| crystal | case | theory | remark | core-level Ru 3d5/2 binding energy (from the Fermi level, calibrated to one measured line) [eV] | core-level Ru 3d5/2 binding-energy shift (relative to the substrate's own line) [eV] | initial-state part of the Ru 3d5/2 shift (relative to the substrate's own line) [eV] | final-state (screening) part of the Ru 3d5/2 shift (relative to the substrate's own line) [eV] |
|---|---|---|---|---|---|---|---|
| Ru(0001), with a full layer of H in fcc hollows | surface Ru atom (bonded to 2 H and 9 Ru; level with the adsorbate-free surface's top heavy atom; one of 3 alike) beside reacted Hf(NEt2)4 (turned into C16H41HfN4 (with H from the slab, with no bond to the surface)), coverage 0.63 per nm² | r2SCAN ΔSCF on r2SCAN+rVV10 geometries | its lab check passed, but had no case like this; other products may be lower | 279.71 | -0.28 | -0.21 | -0.07 |